DFT results

HSE06@PBE run on (001) NbLuO4 surface in P2/c, no. 13, 10.4 Å thick finished: EA = 3.08 eV
r2SCAN+rVV10 run on MoSSe in Cm, no. 8, nanosheet, 3 ML (remark: doubtful) finished: EA = 4.35 eV
SevenNet-0 (machine-learned potential) run on ordered Ge0.4Si0.6 in P-1, no. 2, V_Ge (q = 0) defect (next to 1 Ge and 3 Si), Ge-rich limit, 30-atom supercell finished: ΔEf = 2.28 eV
PET-MAD-S 1.6+D3(BJ) (machine-learned potential) run on MoSeTe in C2/m finished: enthalpy of formation = -0.52 eV atom⁻¹